| Formula | Space group | Functional | States at the Fermi level [per eV per atom] |
|---|---|---|---|
| PtRh3W | P-1 | r2SCAN meta-GGA | 0.97 |